Computed values

At the r²SCAN level, ordered Hf0.25Ti0.75N (Cmmm) shows a cell parameter a of 6.098 Å, a unit cell dimension b of 8.640 Å, a unit-cell parameter c of 3.062 Å, a density of 7.784 g cm⁻³, a mean nearest-neighbour distance of 2.148 Å and a shortest center-to-vertex distance in the Ti coordination polyhedron of 2.134 Å.